Calculated properties

According to r2SCAN with HSE06's shift, amorphous As40Te45Se15 (remark: a learned potential made the glass; this method failed a lab check: Tauc gap, between like materials) has a calculated Tauc band gap of 0.838 eV.
At the r2SCAN with HSE06's shift level, non-crystalline Al0.5Si0.5O0.968N0.521 (remark: a learned potential made the glass) shows a calculated Tauc band gap of 5.23 eV and a refractive index at 633 nm of 1.762.
According to r2SCAN with HSE06's shift, amorphous Ta40Zr40Ge20 oxide (remark: a learned potential made the glass) has a calculated Tauc band gap of 4.95 eV and a refractive index at 633 nm of 2.059.
According to r2SCAN with HSE06's shift, non-crystalline 29.7Al2O3-55.1HfO2-15.2Ta2O5 (mol%) (remark: a learned potential made the glass) has a calculated Tauc band gap of 5.03 eV and a refractive index at 633 nm of 1.949.
According to r2SCAN with HSE06's shift, non-crystalline 75.3HfO2-17.6Lu2O3-7.1TiO2 (mol%) (remark: a learned potential made the glass) has a calculated Tauc band gap of 4.72 eV and a refractive index at 633 nm of 2.072.
At the r2SCAN with HSE06's shift level, non-crystalline Si0.66Al0.34O0.915N0.61 (remark: a learned potential made the glass) shows a calculated Tauc band gap of 5.16 eV and a refractive index at 633 nm of 1.760.
At the r2SCAN with HSE06's shift level, amorphous La54Nb36Y10 oxide (remark: a learned potential made the glass) shows a calculated Tauc band gap of 4.63 eV and a refractive index at 633 nm of 2.118.
At the r2SCAN with HSE06's shift level, non-crystalline Zr0.5La0.29Hf0.21O0.851N0.669 (remark: a learned potential made the glass) shows a calculated Tauc band gap of 3.03 eV and a refractive index at 633 nm of 2.465.
According to r2SCAN with HSE06's shift, amorphous Al44Si39Ge17 oxide (remark: a learned potential made the glass) has a calculated Tauc band gap of 5.03 eV and a refractive index at 633 nm of 1.595.
According to r2SCAN with HSE06's shift, non-crystalline Ge25Se39Te36 (remark: a learned potential made the glass; this method failed a lab check: Tauc gap, between like materials) has a calculated Tauc band gap of 1.06 eV.
At the r2SCAN with HSE06's shift level, non-crystalline Al0.5Si0.5O1.5N0.167 (remark: a learned potential made the glass) shows a calculated Tauc band gap of 5.79 eV and a refractive index at 633 nm of 1.621.
At the r2SCAN with HSE06's shift level, non-crystalline 88.3HfO2-11.7Lu2O3 (mol%) (remark: a learned potential made the glass) shows a calculated Tauc band gap of 5.54 eV and a refractive index at 633 nm of 2.053.
At the r2SCAN with HSE06's shift level, non-crystalline As5Se95 (remark: a learned potential made the glass; this method failed a lab check: Tauc gap, between like materials) shows a calculated Tauc band gap of 1.59 eV.
At the r2SCAN with HSE06's shift level, amorphous Zr51Pb29Ti20 oxide (remark: a learned potential made the glass) shows a calculated Tauc band gap of 3.89 eV and a refractive index at 633 nm of 2.248.
According to r2SCAN with HSE06's shift, amorphous Si54K30Na16 oxide (remark: a learned potential made the glass) has a calculated Tauc band gap of 5.46 eV and a refractive index at 633 nm of 1.490.
According to r2SCAN with HSE06's shift, non-crystalline Sb55P15Te23S7 (remark: a learned potential made the glass; this method failed a lab check: Tauc gap, between like materials) has a calculated Tauc band gap of 0.315 eV.
According to r2SCAN with HSE06's shift, amorphous Hf95Si5 oxide (remark: a learned potential made the glass) has a calculated Tauc band gap of 5.53 eV and a refractive index at 633 nm of 2.050.
At the r2SCAN with HSE06's shift level, non-crystalline Zr0.5La0.27Hf0.23O1.599N0.178 (remark: a learned potential made the glass) shows a calculated Tauc band gap of 4.23 eV and a refractive index at 633 nm of 2.203.
According to r2SCAN with HSE06's shift, amorphous La70Ti18Zr12 oxide (remark: a learned potential made the glass) has a calculated Tauc band gap of 4.63 eV and a refractive index at 633 nm of 2.115.
At the r2SCAN with HSE06's shift level, amorphous Si83B17 oxynitride with 63% N (remark: a learned potential made the glass) shows a calculated Tauc band gap of 4.93 eV and a refractive index at 633 nm of 1.838.
According to r2SCAN with HSE06's shift, non-crystalline Si0.62Al0.3Y0.08O1.207N0.402 (remark: a learned potential made the glass) has a calculated Tauc band gap of 5.42 eV and a refractive index at 633 nm of 1.712.
At the r2SCAN with HSE06's shift level, non-crystalline 36.8La2O3-27.9PbO-25HfO2-10.3Bi2O3 (mol%) (remark: a learned potential made the glass) shows a calculated Tauc band gap of 3.42 eV and a refractive index at 633 nm of 2.212.
At the r2SCAN with HSE06's shift level, amorphous Ta51La38Hf11 oxide (remark: a learned potential made the glass) shows a calculated Tauc band gap of 4.99 eV and a refractive index at 633 nm of 2.066.
According to r2SCAN with HSE06's shift, non-crystalline 43.4ZnO-31.7GeO2-19WO3-5.8In2O3 (mol%) (remark: a learned potential made the glass) has a calculated Tauc band gap of 3.91 eV and a refractive index at 633 nm of 1.911.
According to r2SCAN with HSE06's shift, non-crystalline 58SiO2-27MgO-15ZrO2 (mol%) (remark: a learned potential made the glass) has a calculated Tauc band gap of 6.13 eV and a refractive index at 633 nm of 1.647.
According to r2SCAN with HSE06's shift, non-crystalline 46.3La2O3-38.9Nb2O5-14.8ZrO2 (mol%) (remark: a learned potential made the glass) has a calculated Tauc band gap of 4.64 eV and a refractive index at 633 nm of 2.115.
According to r2SCAN with HSE06's shift, non-crystalline Sb32Ge6S50Te12 (remark: a learned potential made the glass; this method failed a lab check: Tauc gap, between like materials) has a calculated Tauc band gap of 1.45 eV.
According to r2SCAN with HSE06's shift, non-crystalline 29.7La2O3-42TiO2-15.2Ta2O5-13HfO2 (mol%) (remark: a learned potential made the glass) has a calculated Tauc band gap of 4.51 eV and a refractive index at 633 nm of 2.129.
At the r2SCAN with HSE06's shift level, non-crystalline 58.8ZrO2-17.6Bi2O3-23.5PbO (mol%) (remark: a learned potential made the glass) shows a calculated Tauc band gap of 3.44 eV and a refractive index at 633 nm of 2.252.
According to r2SCAN with HSE06's shift, non-crystalline Si0.51B0.49O1.149N0.404 (remark: a learned potential made the glass) has a calculated Tauc band gap of 5.41 eV and a refractive index at 633 nm of 1.559.
At the r2SCAN with HSE06's shift level, non-crystalline Si0.7Al0.3O0.569N0.854 (remark: a learned potential made the glass) shows a calculated Tauc band gap of 4.87 eV and a refractive index at 633 nm of 1.857.
At the r2SCAN with HSE06's shift level, non-crystalline 39.1Al2O3-43.8SiO2-9.4Y2O3-7.8B2O3 (mol%) (remark: a learned potential made the glass) shows a calculated Tauc band gap of 6.32 eV and a refractive index at 633 nm of 1.652.